We ran GFN1-xTB (tight binding) on a Cl-for-S substitution (next to 3 Nb) in NbWS<sub>2</sub>Se<sub>2</sub> (P3m1) (on 1 of 8 sublattice sites) and found that its mean density of states in a window of roughly ±0.4 eV centred on E<sub>F</sub> is 0.419 states/eV per atom.

We ran PW91 on FeB-type TiSi (Pnma) and found that its mean density of states in a window of roughly ±0.4 eV centred on E<sub>F</sub> is 0.406 states/eV per atom.